## NbSBr in I-4m2
r2SCAN results
mean atomic volume: 23.0 A^3/atom

## rubidium hexafluoroplumbate (Rb2PbF6) in P-3m1
r2SCAN results
mean atomic volume: 17.5 A^3/atom

## Pd6Ge2P in P3
r2SCAN results
mean atomic volume: 14.8 A^3/atom

## LiTaN2 in R-3m
r2SCAN results
mean atomic volume: 10.4 A^3/atom

## CaMg2Pd in Cmcm
r2SCAN results
mean atomic volume: 23.1 A^3/atom

## Ca3Y2O6 in C2/m
r2SCAN results
mean atomic volume: 14.9 A^3/atom

## Ba2TeF2 in P-3m1
r2SCAN+rVV10 results
mean atomic volume: 28.5 A^3/atom

## Na3AlS3 in P21/c
r2SCAN+rVV10 results
mean atomic volume: 21.7 A^3/atom